Computed values

Compound & Symmetry & Case & Functional & Remark & Result \\
\hline
rhodium silicide & Pnma & migration of the chlorine interstitial, resting state: Cl_Si + kicked-out Si & RPBE on rescaled r²SCAN geometries & not checked against measurements; the small cell strains the saddle, raising its energy; the barrier for three-dimensional diffusion is at rougher settings; one hop wasn't confirmed by a DFT saddle, so a barrier may be higher & Em (3D diffusion, without ZPE) 1.44 eV; 3D diffusion barrier with r2SCAN zero-point correction 1.43 eV \\
NiCl2(10-14) & - & ligand transfer Cl* + Sn(acac)2 → acac* + SnCl(acac), which hands acac to a top Ni atom (originally bonded to 5 Cl), cell area 1.44 nm² & r²SCAN+rVV10 & - & length of the newly formed O-Ni bond in the product 1.95 Å \\
unsupported (01-11)-oriented slab of 6 cation layers from the P-3m1 hexagonal polymorph of La2O3 & - & N-substituted ending, 1 replacements of 3 O by 2 N per face per 55 Å² cell, 2×1, hkl relative to a 3.9 Å × 3.9 Å × 6.1 Å cell & LDA on r²SCAN+rVV10 geometries & not checked against measurements & E_surf (mean of both faces, relative to the crystal and free NH3 and H2O at 0 K) 2.9 J/m2; energy relative to the bulk hexagonal (P-3m1) phase and free NH3 and H2O at 0 K 829.8 meV per cation; reaction energy ΔE of the bare slab with NH3, giving off H2O, per 3 O removed and 2 N incorporated (ΔE < 0 favourable) 7.037 eV; magnitude of the vacuum-level offset between the two faces 0.00 eV \\
single Mg atom adsorbed at an A-type, square-microfaceted step of Ir(111) & - & - & transition-state theory on RPBE with r²SCAN+rVV10's prefactor & the same calculation in r2SCAN+rVV10 missed its lab check on barriers & k_hop,down per path (T = 25 °C) 7.4e+09 s⁻¹; k_hop,down per path (T = 100 °C) 2.5e+10 s⁻¹; k_hop,down per path (T = 250 °C) 9.6e+10 s⁻¹ \\
zircon-type ZrSiO4 & - & nearest-neighbor Al_Si–Al_Si pair, charge -1, spin 1/2, about Cs symmetry, nucleus: O with 1 Si at 1.63 Å and 2 Zr at 2.13 to 2.32 Å, 2.79 Å from the atom with the most spin, mean of 2 alike & HSE06 hybrid DFT & this charge is never the stable one & isotropic ¹⁷O hyperfine constant A_iso -4.97 MHz; A_dip(¹⁷O) (A∥ = A_iso + 2A_dip) -5.31 MHz; Voronoi spin population of the atom 0.028 electrons; l = 0 projected spin population in the atom's PAW sphere 0.001 electrons; l = 1 component of the spin population in the atom's PAW sphere 0.026 electrons \\
gas-phase formation of Ru(HCOO)Cl3 and HCl from RuCl4 and HCOOH by protonolysis & - & - & ωB97X-D3(BJ) & a ground state's spin is unsure & ΔS‡ (298 K, 1 bar, singlet path, vs. separated reactants) -155.1 J/(mol K); ΔZPE‡ (singlet, relative to separated reactants) -5.7 kJ/mol \\
InAl3P4 & P-43m & Pd_i center, alloy with ordered site occupancies & DD-RSH-CAM & - & minimum Pd–P interatomic distance in charge state +1 2.38 Å \\
amorphous In-Ga-Zn-O (In:Ga:Zn = 1:1:2) & - & O atom (neighbours Ga at 1.86 Å (which has 4 O), In at 2.07 Å (6 O), In at 2.09 Å (5 O)), quenched sample no. 8, free of defects, convolved with a 1 eV broadening function, energies calibrated on the observed peak of ZnO & LAK with a full core hole on r²SCAN geometries & not checked against measurements; a learned potential made the glass & O K-edge σ_abs at peak 1 of 3 1.11 Mb; maximum cross-section σ_max of O K-edge absorption peak 2 of 3 0.76 Mb; O K-edge XANES intensity at the top of peak 3 of 3 (as a cross section) 0.56 Mb \\